Computed values

crystal	space group	system	method	result
SiSn	No. 44	neutral tin-site vacancy (V_Sn) (site 3 of 3), 30-atom host supercell, Si-rich regime	r2SCAN meta-GGA	formation energy 2.23 eV
ZnTeO4	No. 62	(100) slab, film 4.9 angstroms in thickness	DFT (PBE)	average distance from each atom to its closest neighbor 1.892 Å; film thickness (nucleus to nucleus) 4.024 Å; shortest interatomic distance 1.860 Å